Q: What does r2SCAN give for Y2Zr2Rh3 (R-3m) (+1% biaxial strain in the (0001) plane)?
A: The lattice constant a is 4.642 Å, the lattice constant c is 24.12 Å, the density is 7.401 g/cm³, the mean distance to the nearest neighbour is 2.824 Å, the shortest distance from Rh to its first shell of neighbours is 2.753 Å and the longest distance from Rh to its first shell of neighbours is 3.298 Å.

Task: estimate the r2SCAN result for Cs2NiTeO6 (P-3m1) (on the lattice of Cs2PdTeO6).
Answer: mean distance from the Ni site to its 6 nearest neighbours 1.946 Å

Q: What does HSE06 give for AgScS2 (P3m1)?
A: The theoretical smallest direct gap is 3.067 eV, the shear modulus (Hill average) is 23.46 GPa, the Young's modulus (Hill average) is 63.39 GPa, the elastic constant C11 is 112.7 GPa, the elastic constant C12 is 44.51 GPa and the elastic constant C13 is 51.15 GPa.

Q: What does MS2 give for CaAuO2 (Cmmm) (remark: doubtful: it includes the strain energy of another functional's geometry)?
A: The formation energy is -1.6 eV/atom.